formula	space group	system	method	remark	calculated surface gap [eV]
rhombohedral CaAl2As2O7	R32, no. 155	(10-14) surface, terminated by O over Al, O and O	r2SCAN	-	3.56
monoclinic C8H6Br2Cl2CuN4	P2_1/c, no. 14	(011) surface, terminated by Cl over N, half a plane of C2H2, C, Cl and C	r2SCAN+rVV10	-	1.13
pyrite-type magnesium fluoride	-	(110) surface, terminated by F over Mg2F2	r2SCAN	-	6.97
BaTa2O6	Pbam	(010) surface, ending in half a plane of Ba over O	r2SCAN	-	3.47
RbEr2Cu3S5	Cmcm	(130) surface, ending in Cu over Rb	r2SCAN	4f levels left out	1.73
monoclinic Sb3AsSe6	P2_1/m, no. 11	(10-1) surface, terminated by Se over Sb	r2SCAN+rVV10	-	0.14
orthorhombic YCrS3	Pnma, no. 62	(121) surface, terminated by 3 S over S	r2SCAN	-	0.29
rhombohedral scandium oxide	R-3c, no. 167	(01-12) surface, terminated by O over Sc	r2SCAN	-	4.37
cubic Rb3BiSe3	P2_13, no. 198	(100) surface, terminated by Se over Rb	r2SCAN+rVV10	-	2.21
orthorhombic BaSrMgAsP	Cmc2_1, no. 36	(100) surface, terminated by BaSrMgAsP over BaSrMgAsP	r2SCAN+rVV10	-	1.05
hexagonal lanthanum fluoride	P6_3/mmc, no. 194	(10-10) surface, terminated by half a plane of F over LaF2	r2SCAN	-	6.25
4H-SiC	P63mc	(10-10) surface, ending in SiC over Si2C2	r2SCAN	-	0.91